[r²SCAN+rVV10] pyrrole adsorbed on amorphous SiO2 with 4.1 F per nm², coverage 0.69 per nm², intact (remark: not checked against measurements; one small patch, and a learned potential made the glass; the surface is metastable, as it has a lower form): ΔE_ads (negative means binding) = -0.50 eV
[HSE06-D3//r²SCAN+rVV10] C₂H₄ on clean AlN(101̄0), coverage 1.08 per nm², intact (remark: not checked against measurements): ΔE_ads (negative means binding) = -1.90 eV
[RPA+rSE@PBEsol//r²SCAN+rVV10] MeNH2 adsorbed on fluorinated α-Al2O3(0001), with 15.3 bridging F per nm², coverage 0.73 per nm², intact (remark: not checked against measurements): ΔE_ads (negative means binding) = -0.25 eV
[vdW-DF2] CO₂ on unpassivated CoSi₂(111), Si-Co-Si trilayer-terminated, coverage 0.91 per nm², intact (remark: not checked against measurements): ΔE_ads (negative means binding) = 0.21 eV
[rev-vdW-DF2//r²SCAN+rVV10] atomic Cl adsorbed on GaN(0001), with OH on three in four of the top Ga atoms and H2O on the rest, coverage 0.95 per nm² (remark: not checked against measurements; the slab has an unscreened polarization field; the surface is metastable, as it has a lower form): ΔE_ads (negative means binding) = -0.95 eV, adsorption energy relative to ½ Cl₂ = 0.46 eV
[rev-vdW-DF2//r²SCAN+rVV10] W(NtBu)2(NMe2)2 adsorbed on β-Si3N4(0001) with 6.0 F and 6.0 NH per nm², coverage 0.67 per nm², intact (remark: not checked against measurements): ΔE_ads (negative means binding) = -0.63 eV
[ωB97M-V//r²SCAN+rVV10] RuCp2 adsorbed on bare β-Ga2O3(010), coverage 0.73 per nm², intact (remark: not checked against measurements; the surface is metastable, as it has a lower form): ΔE_ads (negative means binding) = -1.22 eV
[RPBE//rev-vdW-DF2] Ir(MeCp)(chd) adsorbed on Ir(111) precovered with 1.2 (MeCp) per nm², 1.61 nm² cell, chd: 1,3-cyclohexadiene (remark: the same calculation in rev-vdW-DF2 missed its lab check on clean surfaces): binding energy to the surface (negative if bound) = 0.41 eV